First-principles data

| formula | space group | method | remark | result |
|---|---|---|---|---|
| rhombohedral Be$_{3}$Zn$_{2}$Se$_{2}$Te$_{3}$ | R3m, no. 160 | LDA+U | - | m$_{h}$* (harmonic average over directions) 0.336 m_e |
| RbHI2 | I4/mcm | GGA-PBEsol | - | m$_{h}$* (harmonic average over directions) 0.762 m_e; Hill shear modulus 5.13 GPa; Hill Young's modulus E$_{H}$ 13.11 GPa; elastic tensor component C$_{11}$ 18.99 GPa; elastic tensor component C$_{12}$ 9.68 GPa |
| monoclinic Rb$_{2}$SnF$_{2}$Cl$_{4}$ | C2/m, no. 12 | WC | doubtful | m$_{h}$* (harmonic average over directions) 1.899 m_e |
| CsPbTlCl6 | P312 | mBEEF | doubtful | m$_{h}$* (harmonic average over directions) 6.398 m_e |